Computed values

InGa2Al3Sb6 (Cm) by DFT-PBEsol → D_calc 4.931 g/cm³, average nearest-neighbor distance 2.666 Å, a-axis lattice constant 14.55 Å, b 4.394 Å, c 12.41 Å, cell angle beta (conventional cell) 115.2 degrees
NbVP2 (Imm2), (001) in-plane biaxial strain of -4.5% by SevenNet-0 (machine-learned potential) → E_strain 50.34 meV per atom, ⟨σ∥⟩ (tension positive) -11.60 GPa
Hf2PdCoSi4 (Pm), under 3 GPa by CHGNet 0.3.0 (machine-learned potential) → volume 15.2 Å³ per atom
LuTaO4 (P-4m2) by DFT-PBE (remark: doubtful) → electron band mass 0.68 m0
FeNi2O4 (Fd-3m), (001) in-plane biaxial strain of +0.8% by DFT-PBE (remark: doubtful) → D_calc 5.890 g/cm³, average nearest-neighbor distance 1.861 Å, min. O–1NN distance 1.811 Å, maximum first-shell bond length around oxygen 2.006 Å, strain perpendicular to the (001) plane -1.342 %
Li3PO4 (I4/mmm) by DFT-r2SCAN → electron band mass 1.04 m0
AgMnSi (F-43m) by DFT-r2SCAN → volume 18.0 Å³ per atom
Fe2Co2PtNi7 (Pmm2) by DFT-PBE → volume 11.5 Å³ per atom
SrIn2P2 (P6_3/mmc) by RPBE (remark: without LO-TO splitting) → highest-frequency Γ mode without LO–TO splitting 266 cm-1
LiBi (P4/mmm), uniaxially strained by +1.6% along [100] by MACE-MPA-0 (machine-learned potential) (remark: without LO-TO splitting) → highest-frequency Γ mode without LO–TO splitting 237 cm-1
Sn2CS (P63/mmc) by DFT-PBEsol → D_calc 6.644 g/cm³, average nearest-neighbor distance 2.525 Å, a-axis lattice constant 3.568 Å, c 12.76 Å, average Sn-site bond length (3 nearest neighbors) 2.434 Å
TaMo3C4 (Pm-3m) by DFT-PBE (remark: without LO-TO splitting) → highest-frequency Γ mode without LO–TO splitting 587 cm-1